Simulation summary

When K3SO2 [P3, trigonal] is calculated with PBE (remark: doubtful: the cell and its end members may not have kept one structure), the mixing enthalpy with respect to P-62m KS and P-62m KO is -37.80 meV atom⁻¹.